Calculated properties

Compound & Space group & Case & Functional & Remark & Result \\
\hline
stibnite antimony trisulfide & Pnma & F at an interstitial site (F_i) & DD-RSH-CAM & a lower state may be missing; the guest may have taken a host atom's site; a further charge may be stable; this method missed its lab check & highest stable defect charge state 5 e \\
SiHI2* on Ni/Si-terminated NiSi(111) precovered with 5.2 I*/nm² & - & lateral cell area: 1.16 nm² & RPBE//rev-vdW-DF2 & the same calculation in rev-vdW-DF2 missed its lab check on clean surfaces; the layer rearranges into a higher form than its reference, and a lower one may exist; an adsorbed state may be short-lived & formation energy (gas-phase references: HI, SiH4, H2) 0.16 eV; change in adsorbate binding energy from the clean surface (positive = weakened, negative = strengthened) 1.83 eV \\
ferroelectric orthorhombic hafnium oxide & - & F–Ti defect pair (FO–TiHf), charge 0, spin 1/2, on the O site with 3 Hf at a mean 2.10 Å, about C1 symmetry, nucleus: O with 1 Ti at 2.10 Å and 3 Hf at 2.12 to 2.23 Å, 2.1 Å from the atom with the most spin & r²SCAN on HSE06 geometries & the electron may be partly the host's own; in a test radical the isotropic part was over 25% off the all-electron value & ¹⁷O isotropic hyperfine coupling constant 0.47 MHz; uniaxial hyperfine constant b of the oxygen-17 nucleus (A∥ = a + 2b) -2.24 MHz \\
CuCl surface with (110) orientation & - & ligand transfer Cl* + Hdmae → dmae* + HCl (dmae = 2-dimethylaminoethoxide), which hands dmae to a top Cu atom (originally bonded to 3 Cl), A = 1.60 nm² per surface cell & RPBE//r²SCAN+rVV10 & not checked against measurements; other bonds change too; the whole slab distorted, so it may not be the real surface & reactant adsorption energy before reaction (negative means binding) 0.26 eV \\
aluminum antimonide (AlSb) & F-43m & H atom occupying a Sb lattice site (HSb), charge state 0, off-center H resembling a vacancy-interstitial pair, defect density 1e20 cm⁻³ & r²SCAN + T-matrix and Boltzmann transport & this method missed its lab check; rough, as an atom is too loosely held to be harmonic & mode-averaged phonon-defect scattering rate at ν = 0.5 THz 1.2 ns⁻¹; mode-averaged phonon-defect scattering rate at ν = 1 THz 35 ns⁻¹; mode-averaged phonon-defect scattering rate at ν = 1.5 THz 130 ns⁻¹; mode-averaged phonon-defect scattering rate at ν = 2 THz 94 ns⁻¹; mode-averaged phonon-defect scattering rate at ν = 3 THz 100 ns⁻¹ \\
SiCl2F2 adsorbed on Co/Si-terminated CoSi2(110) & - & - & RPBE//rev-vdW-DF2 & the same calculation in rev-vdW-DF2 missed its lab check & adsorption energy E_ads (negative = bound) 0.19 eV; formation energy ΔEf with respect to gaseous HF, SiH4, HCl and H2 -3.50 eV \\
low-cristobalite SiO2(101) carrying 4.9 single silanol (≡Si–OH) sites per nm² & - & etch step (*O)SiF3 + HCl(g) + NH3(g) → *OH + NH3(g) + SiClF3(g) (HCl breaking the last Si-O back bond, with NH3 as the proton's relay; once the site has reacted with 2 HF), 1.63 nm² slab model & rev-vdW-DF2//r²SCAN+rVV10 & r2SCAN+rVV10 missed its lab check on barriers; a higher saddle may lie on the way; a proton is already shared or passed in the adsorbed state; the saddle covers only a later part of the step & activation barrier relative to the adsorbed reactants 1.53 eV \\
hafnium carbide (HfC) & Fm-3m & Ge diffusing by the vacancy mechanism, C-site species + V_C pair, chemical-potential range cut off by elemental precipitation or spontaneous vacancies, stability against other compounds not imposed & optB86b-vdW on r²SCAN geometries & the same calculation in r2SCAN missed its lab check; diffusion in real samples may be far faster & diffusion activation energy at the equilibrium vacancy concentration under Hf-rich conditions 3.41 eV; diffusion activation energy at the equilibrium vacancy concentration under C-rich conditions 4.83 eV \\
Ta2AlC & P6_3/mmc & Hf atom occupying a Ta lattice site (HfTa) & r²SCAN & - & local magnetic moment on Hf 0 Bohr magnetons; V_rel 3.4 Å3; shortest hafnium-carbon distance 2.22 Å; shortest hafnium-aluminum distance 2.86 Å \\
non-crystalline Ga-Zn oxide of metal composition Ga:Zn = 1:1 & - & O atom (bonded to 2 Ga and 1 Zn; 3.13 Å from the defect) at an O vacancy holding one H (charge -1; as H on metal; the missing O was bonded to 2 Ga and 1 Zn; nearest metals Zn at 1.7 Å, Ga at 1.7 Å, Ga at 2.1 Å, Zn at 3.4 Å and Ga at 3.5 Å) & r²SCAN & such values missed their lab check; a learned potential made the glass; metals trap two of the electrons & ¹⁷O quadrupolar coupling constant C_Q 5.49 MHz; asymmetry parameter of the nuclear quadrupole interaction 0.63 \\
amorphous In-Zn oxide (In:Zn = 1:5) & - & Zn atom (neighbours O at 1.93, 1.95 and 2.02 Å; H at 1.75 Å; nearest metal Zn at 2.67 Å; 1.75 Å from the defect) at an O vacancy with one H 3.3 Å away (charge 0; as H on metal; the missing O was bonded to 4 Zn; the metals nearest to the vacant site are In at 1.8 Å, Zn at 2.0 Å, Zn at 2.1 Å, In at 2.5 Å and Zn at 3.4 Å) & r²SCAN & a learned potential made the glass; it may ionize in a larger cell; this form is never the stable one in HSE06 & site-projected s spin magnetisation (PAW sphere) -0.002 electrons; p-projected spin density integrated over the atomic PAW sphere 0.002 electrons; net spin of d character in the atom's projector augmented-wave sphere 0.006 electrons \\
FeF3(01-12) at its fivefold site & - & reaction Fe(acac)3* → Fe vacancy + Fe(acac)3(g) at a top Fe atom (originally bonded to 5 F), A = 1.33 nm² per surface cell & ωB97M-V//r²SCAN+rVV10 & not checked against measurements; a state may be metastable; another spin state is close in energy; crowded by its periodic images & desorption energy (E_des) of the etch product 3.46 eV \\
(Y, V) co-doped monoclinic HfO2 (P21/c) with 3.12% Y and 3.12% V on the cation sites & - & zero pressure, one Hf30YVO64 SQS & r²SCAN+rVV10 & not checked against measurements & calculated band-gap energy (counting any defect levels) 1.80 eV \\
amorphous Al2SiO5 & - & reaction Al-O + HCl → Al-Cl + H-O of one molecule with one Al-O bond, at one 1.92 Å bond picked for a low transition state, with the attacked Al bonded to 5 O, and the leaving O to 3 Al at angles of 124° and 127° to the bond & r²SCAN+rVV10 & this method missed its lab check on reaction energies; a learned potential made the glass; the search is unsure in glasses with a metal & ΔrE relative to the infinitely separated molecule and glass, negative if exoergic -0.99 eV \\
V_N–F pair near the Si3N4/Al0.25Ga0.75N heterointerface on the polar faces & - & 1.2 Å into a-Si3N4 from interface 1, where Si3N4 meets the metal-polar (0001) face of Al0.25Ga0.75N & HSE06 & one site in one model & total spin magnetisation in charge state +1 1 Bohr magnetons; shortest interatomic distance from the F atom to a bonded neighbour, Si, charge state +1 1.666 Å; intrinsic atomic orbital charge, F atom, q = +1 -0.47 e; Hirshfeld spin population of the most spin-polarized atom, Si, charge state +1 0.46 Bohr magnetons \\
non-crystalline In-Zn oxide of metal composition In:Zn = 5:1 & - & O atom (bonded to 4 In; 3.43 Å from the defect) at an O vacancy holding one H (charge +1; as H on metal; the missing O was bonded to 3 In; nearest metals In at 1.9 Å, In at 2.0 Å, In at 2.1 Å, In at 3.6 Å and In at 3.7 Å) & LAK on r²SCAN geometries & such values missed their lab check; a learned potential made the glass & ¹⁷O quadrupolar coupling constant C_Q -1.49 MHz \\
aluminum (Al) & Fm-3m & Ir diffusing by the vacancy mechanism, on the Al sublattice, in a pair with one Al vacancy & r²SCAN & - & m_Ir, lowest-energy state 0 Bohr magnetons; relaxation volume Ω_rel of the lowest-energy state -12.0 Å3; d_min(Ir-Al) in the lowest-energy configuration 2.66 Å \\
clean (111) surface of nickel & - & O atom (in ClMoO2; bonded to Mo, and to Ni of the surface) of reacted MoO2Cl2 (split into ClMoO2 (on Ni) and Cl (on Ni)), adsorption density 1.20 nm⁻² & PBEsol ΔSCF on r²SCAN+rVV10 geometries & not checked against measurements; other products may be lower & O 1s BE shift (after adding the work function of the surface without adsorbates, reference: O attached to Mo in MoO2Cl2 vapor) -2.91 eV \\
C-type yttrium oxide & - & Al–vacancy defect pair (AlY–VO), charge-state-specific ground-state geometry & HSE06 & the supercell may bias an open shell's anisotropy; its two charges lie on unlike sites or axes; not checked against measurements & ε(+2/+1) − E_VBM at ΔV/V = -1.5% (hydrostatic) 3.500 eV; ε(+2/+1) − E_VBM at ΔV/V = +1.5% (hydrostatic) 3.559 eV; (+2/+1) transition level above the valence band maximum under -2% biaxial (001) in-plane strain, for the lowest-energy orientation 3.451 eV; (+2/+1) transition level above the valence band maximum under +2% biaxial (001) in-plane strain, for the lowest-energy orientation 3.502 eV; thermodynamic transition level (+2/+1) relative to the valence band maximum, uniaxial stress along [110] giving -1% strain, energetically preferred orientation 3.547 eV; thermodynamic transition level (+2/+1) relative to the valence band maximum, uniaxial stress along [110] giving +1% strain, energetically preferred orientation 3.549 eV \\
an intermediate of the gas-phase ligand exchange RhCl3 + BBr3 → RhBrCl2 + BBr2Cl & - & singlet, with both the old and the new bonds & ωB97X-D3(BJ) & - & r(Rh–Cl) of the scissile bond 2.49 Å; Mayer bond order of the Rh–Cl bond broken in the reaction 0.43; r(B–Br) of the scissile bond 2.12 Å; Mayer bond order of the B–Br bond broken in the reaction 0.78; Rh–Br distance (bond formed in the reaction) 2.36 Å; Rh-Br Mayer bond order (bond formed by the reaction) 0.87 \\
boundary diffusion of Au in fcc Ir along the Σ11 (113)[1-10] symmetric tilt boundary & - & - & RPBE & the same calculation in r2SCAN missed its lab check & activation energy for diffusion along [1-10] (including any defect formation energy) 2.55 eV; activation energy for diffusion along [33-2] (including any defect formation energy) 3.44 eV; change in diffusion activation energy from bulk to boundary (direction of lowest activation energy) -1.17 eV; Qgb,min − Q_bulk + E_seg -1.59 eV \\
fluorinated ZnO(10-10) (wurtzite) with F at 11.9 per nm² & - & surface O atom (bonded to 3 Zn, and to Zr of the adsorbate; 1.7 Å below the adsorbate-free surface's top heavy atom) beside reacted ZrCl4 (split into Cl3F2Zr (with F2 from the slab, on O and Zn) and Cl (on Zn)), adsorption density 0.75 nm⁻² & r²SCAN+rVV10 & the surface is metastable, as it has a lower form; other products may be lower & shortest O–Zn bond 1.94 Å; max. O-Zn bond distance 2.07 Å; bond length between surface O and adsorbate Zr 2.14 Å \\
monoclinic gallium oxide & - & Au atom occupying a Ga lattice site (AuGa), charge +1, spin 1/2, on the Ga site with 6 O at a mean 2.00 Å, about C1 symmetry, nucleus: Au with 6 O at 1.99 to 2.25 Å, part of the defect and with the most spin & r²SCAN on HSE06 geometries & transition-metal guests' couplings missed their lab check; the orbital term is left out, and may be large & isotropic part of the ¹⁹⁷Au hyperfine tensor -52.7 MHz; axial hyperfine constant b of the ¹⁹⁷Au nucleus (where A∥ = a + 2b) 17.4 MHz \\
rhombohedral LaAlO3 & R-3c & Mg on Al's site next to Si on Al's site, charge 0 & r²SCAN & such values missed their lab check, which had only other elements & initial-state EB(defective) − EB(pristine) for La 3d, averaged over 2 atoms 2.7 Å from the defect center 0.00 eV; initial-state chemical shift of the lanthanum 3d binding energy for one atom 4.6 Å from the centre of the defect, referenced to the perfect lattice 0.03 eV \\
gaseous Ti(NMe2)2(OSiH3) & - & name: bis(dimethylamido)(siloxo)titanium & ωB97M-V//ωB97X-D3(BJ) & not checked against measurements; a ground state's spin is unsure & adiabatic electron affinity (AEA) 0.26 eV \\
clean rutile TiO2(110) & - & O atom (in ClMoO2; bonded to Mo, and to Ti of the surface) of reacted MoO2Cl2 (split into ClMoO2 (on O and Ti) and Cl (on Ti)), adsorption density 0.87 nm⁻² & r²SCAN on r²SCAN+rVV10 geometries & other products may be lower & ground-state Bader charge of O -0.96 e; Bader charge on core-ionised O, counting the hole's positive charge -0.63 e; gain in QTAIM electron population of the adsorbate due to the core hole (exaggerates the charge transfer) 0.31 \\
a shorted capacitor of polar (Pca21) Hf0.5Zr0.5O2 (001) between O-ended RuO2(100) electrodes & - & 8 cation planes thick, ordered alloy, rutile RuO2 strained to fit the film, abrupt single-domain model, polarization counted from cubic fluorite, with 1 O removed for each outermost cation at its top interface, polarized toward the top interface & PBEsol on r²SCAN+rVV10 geometries & not checked against measurements; an electrode reconstructed; sensitive to spin in the reference capacitor; the reference film became distorted at an interface & change in the top electron barrier on going from the stoichiometric to the off-stoichiometric interface 0.26 eV \\
cobalt (Co) & Fm-3m & surface step with line direction [011] on the (100) plane, obtained from the unreconstructed stepped (3 -1 1) surface with single-layer steps and 3.7 Å terraces & PBEsol & - & drop in ledge energy per repeat length on geometry optimization 43 meV; total coordination deficit per step period relative to the terraces (r_cut = 2.94 Å) 1; unit cell length along the step edge 2.45 Å; step height h 1.73 Å \\
gaseous SiH(NHtBu) & - & name: (tert-butylamido)hydridosilicon & binary-encounter-Bethe (BEB) theory on Hartree-Fock orbitals with an ωB97M-V threshold & this method missed its lab check & total electron-impact ionization cross section at the peak 16.5 Å² \\
silicon (Si) & Fd-3m & Si-site Zr impurity at the 90-degree Shockley partial dislocation, Burgers vector 1/6⟨112⟩, line along ⟨110⟩, glide plane (111), core structure: glide set, with the double-period reconstruction, one defect per 15.4 Å of line & dielectric-dependent r²SCAN hybrid on r²SCAN geometries & the same calculation in r2SCAN missed its lab check & segregation energy to the dislocation for charge state 0, sign chosen so that positive means attraction 1.48 eV \\
Si vacancy near the interface of SiO2 on Si(001) under 1.5% biaxial tension & - & 2.1 Å on the Si side of interface 1, site bonded to 4 Si atoms & TASK & one site in one model; the defect moves or rebonds away from this site; includes a wider rearrangement of the stack; its rebonding leaves an atom further out short of a bond; the same calculation in HSE06 missed its lab check & effective correlation energy U_eff at charge state 0 0.48 eV \\
β-Si3N4(0001) with 6.0 NH2 and 6.0 NH per nm² & - & band of the twist of NH2 bonded to two Si (mixed with the Mo-N stretch of N bonded to Mo and Si; Si-N stretch of N bonded to Mo and Si; one mode per cell) at the reacting site after the step N-MoF5* + N2H4 → N-MoF4(NHNH2)* + HF (earlier: MoF6 binds at N-H and loses F as HF; one surface proton had also moved), 1.5 nm² cell & PBEsol & not checked against measurements; the product may have lower forms; rough, from few k-points & infrared band strength per cell, summed over the two in-plane axes 190 km/mol \\